First-principles data

DFT-r2SCAN gives Ta2GaC (space group R3m) a mean interband ε2 from 800 to 2500 nm of 17. DFT-r2SCAN predicts that LaCoRuP2 (space group I-4m2) has a mean interband ε2 from 800 to 2500 nm of 27. DFT-r2SCAN gives SnMoTi₂ (space group No. 63) a mean interband ε2 from 800 to 2500 nm of 34. DFT-r2SCAN predicts that EuNpN3 (space group Imma) has a mean interband ε2 from 800 to 2500 nm of 5.0. DFT-r2SCAN gives GaNbPt₂ (space group No. 194) a mean interband ε2 from 800 to 2500 nm of 16. DFT-r2SCAN predicts that Al₂ZnPt₅ (space group No. 65) has a mean interband ε2 from 800 to 2500 nm of 33. DFT-r2SCAN predicts that RhLi₂Si₂ (space group No. 166) has a mean interband ε2 from 800 to 2500 nm of 6.5. DFT-r2SCAN predicts that Zr3Au2Ga4 (space group C2/m) has a mean interband ε2 from 800 to 2500 nm of 29.